Compound & Case & Theory & Remark & Length of the Cl–F bond [Å] & Cl–La bond length to the surface [Å] & z coordinate relative to the highest non-hydrogen atom of the slab without adsorbate [Å] \\
\hline
bare hexagonal La2O3(0001) & Cl atom (in ClF; bonded to F, and to La of the surface) of reacted ClF3 (split into ClF (on La) and 2 × F (on La)), coverage 0.83 per nm² & r2SCAN+rVV10 & other products may be lower & 1.70 & 3.39 & 1.9 \\